| formula | system | theory | remark | result |
|---|---|---|---|---|
| t-HfO2 (001) slab in vacuum (P42/nmc, 6 cation layers) | indexing cell 3.6 × 3.6 × 5.2 Å, biaxial strain: +1.5%, adsorbates: none | r²SCAN+rVV10 | not checked against measurements; it may have no barrier to the lower form; only metastable | mean cation q_Bader (cation layer 1 from the surface, two-face average) 2.58 e; mean cation q_Bader (cation layer 2 from the surface, two-face average) 2.64 e; mean cation q_Bader (cation layer 3 from the surface, two-face average) 2.66 e |
| vacuum-separated Hf0.5Zr0.5O2 (111) slab containing 3 cation planes and constructed from the non-centrosymmetric orthorhombic structure (space group Pca2_1) | polar axis: c, ordering: alternate Hf/Zr planes, supercell: 1×2, O²⁻ transferred from negative to positive face: 1 per 91 Å² | r²SCAN+rVV10 | not checked against measurements | layer-averaged cation Bader charge (cation layer 1, numbered from the positive face of the polarisation) 2.63 e; layer-averaged cation Bader charge (cation layer 2, numbered from the positive face of the polarisation) 2.66 e; layer-averaged cation Bader charge (cation layer 3, numbered from the positive face of the polarisation) 2.64 e |
| vacuum-separated ZrO2 (011) slab containing 8 cation planes and constructed from the non-centrosymmetric orthorhombic structure (space group Pca2_1) | polar axis: c, biaxial strain: -1.5%, adsorbates: none, face labels: by as-cut polarization | r²SCAN+rVV10 | not checked against measurements; the film left that phase as it relaxed, and what it became depends on the search | layer-averaged cation Bader charge (cation layer 1, numbered from the positive face of the polarisation) 2.62 e; layer-averaged cation Bader charge (cation layer 2, numbered from the positive face of the polarisation) 2.65 e; layer-averaged cation Bader charge (cation layer 3, numbered from the positive face of the polarisation) 2.66 e; layer-averaged cation Bader charge (cation layer 4, numbered from the positive face of the polarisation) 2.67 e; layer-averaged cation Bader charge (cation layer 5, numbered from the positive face of the polarisation) 2.67 e; layer-averaged cation Bader charge (cation layer 6, numbered from the positive face of the polarisation) 2.66 e |